* tetragonal Cu₂MnSiS₄ (No. 121): r2SCAN and PBEsol+U (remark: signs depend on the cell's orientation) piezoelectric stress coefficient (e14) -0.13 C/m², piezoelectric stress coefficient (e36) -0.22 C/m²
* monoclinic BaCoTeO₅ (No. 15): r2SCAN+U (remark: has imaginary modes; without LO-TO splitting) highest zone-center phonon frequency 772 cm-1
* triclinic Li₂C₆H₄O₈S₂·2H₂O (No. 2): r2SCAN+rVV10 highest phonon frequency 3567 cm-1, highest longitudinal phonon frequency at gamma 3567 cm-1, mean phonon frequency 918 cm-1, Debye temperature of the mean phonon frequency 1761 K, widest phonon gap 1482 cm-1, zero point energy 170.7 meV/atom
* MgO2 (Pa-3), electrons: HSE06 + SOC Seebeck coefficient at 900 K (doping 1e+18 per cm³) -887 μV/K, Seebeck coefficient at 900 K (doping 1e+19 per cm³) -689 μV/K, Seebeck coefficient at 900 K (doping 1e+20 per cm³) -490 μV/K, Seebeck coefficient at 900 K (doping 1e+21 per cm³) -291 μV/K
* cubic Ru₂HfSi (No. 225): r2SCAN + SOC (remark: The undoped crystal's own electrons and holes change the coefficient by 10 μV/K or more up to 10¹⁹ per cm³ at 600 K and up to 10¹⁹ at 900 K, and the second set's often at heavier doping and lower temperature too. Those values hang on the gap, and on giving electrons and holes the same relaxation time. HSE06 gives these bands a gap of 0.80 eV) undoped Seebeck coefficient (300 K) 261 μV/K, undoped Seebeck coefficient (600 K) 136 μV/K, undoped Seebeck coefficient (900 K) 106 μV/K
* orthorhombic Ba₄TeSe₃ (No. 47): r2SCAN+rVV10 rms displacement at 298 K (Se, a) 0.110 Å, rms displacement at 298 K (Se, b) 0.115 Å, rms displacement at 298 K (Se, c) 0.111 Å
* rhombohedral NiCrF₆ (No. 148), temperature: 300 K: r2SCAN+U cubic forces at classical thermal displacements percent of harmonic 18, four phonon percent of heat carrying phonons scattering 10, tunnelling percent of conductivity 4
* rhombohedral NaSr₃SbO₆ (No. 167), temperature: 300 K: r2SCAN meta-GGA median free path (heat carriers) 36 nm, median speed (heat carriers) 3.1 km/s, median lifetime (heat carriers) 9.7 ps